DFT results

Zr substituting for Cu at the (211) twin boundary in θ-CuAl2, one solute atom per 0.74 nm² / PBEsol (remark: not checked against measurements; a lower, rearranged form isn't counted; the solute relaxes over 1 Å off that site) / segregation energy from a substitutional site in bulk CuAl2 (negative if bound) (most stable site): -1.00 eV